revPBE predicts that Pb2HfTiO6 (space group P4mm) (remark: doubtful: it includes the strain energy of another functional's geometry) has an energy relative to the P4/mmm structure of -35.47 meV/atom.